Computed values

Q: What does PBEsol give for Mn7Co [R-3m]?
A: The net magnetization is 1.16 μB per atom.

Q: What does PBEsol give for SrPt4Sn [F-43m] (on the lattice of SrAu4Sn)?
A: The mean nearest-neighbour (NN) spacing is 2.959 Å and the ⟨dNN⟩ (Pt site, 6-fold coordination) is 2.807 Å.